First-principles data

compound & case & method & remark & result \\
\hline
tetragonal P42/nmc ZrO$_2$ with Y and V substituting 3.12% and 3.12% of the cations, respectively & stress-free, one quasi-random Zr30YVO64 cell & r²SCAN & the same calculation in r2SCAN+rVV10 missed its lab check & energy relative to the polar Pca21 phase -1.4 meV per formula unit \\
rearranged form of hydroxylated hexagonal La2O3(0001), with OH, after replacing 5.0 OH per nm² by Br & reaction OH(surface) + HBr(g) → Br(surface) + H2O(g), 1.20 nm² cell & RPBE//r2SCAN+rVV10 & not checked against measurements; a rebuilt layer, which a real surface needn't reach & mean reaction energy (from zero up to this coverage) -0.81 eV; mean reaction energy (from 2.5 per nm² up to this coverage) -0.51 eV \\
H abstraction from the hfac ligand, Ir(hfac)(CO)$_2$* → Ir(CF$_3$C(O)CC(CF$_3$)O)(CO)$_2$* + H*, on Si-covered Ir(211) (2.2 nm⁻²) & 1.82 nm² cell, hfac: hexafluoroacetylacetonate & optB88-vdW//rev-vdW-DF2 & the same calculation in rev-vdW-DF2 missed its lab check on clean surfaces' barriers; it binds differently on the clean surface & energy of the transition state less that on the clean surface, both relative to the gas -0.02 eV \\
single rhenium adatom supported on monolayer SnS$_2$ in the 1T phase & - & r2SCAN+rVV10 & a lower site may have been missed; the adatom is metastable, as it's lower once it enters or rearranges the surface; may depend on the cell and k-mesh & distance to the nearest S atom (at its lowest site) 2.20 Å; height above the clean surface's outermost atom (at its lowest site) 0.16 Å; Bader charge (at its lowest site) 0.76 e; magnitude of its Hirshfeld spin moment (at its lowest site) 0.26 μB \\